DFT results

r²SCAN with semicore states gives an O atom (bonded to 1 In, 2 Ga and 1 Zn at 1.93 to 2.19 Å) in InGaZnO4 (amorphous, low density, 5.24 g/cm³) (quenched sample no. 1, free of defects) (remark: such values missed their lab check; a learned potential made the glass) a quadrupole coupling C_Q of ¹⁷O of -1.77 MHz.